Calculated properties

1. ordered Hf0.4Zr0.2Ti0.4N (No. 139), -1.5% biaxial strain parallel to (001): PET-OMat-S (machine-learned potential) mean atomic volume 10.8 Å3/atom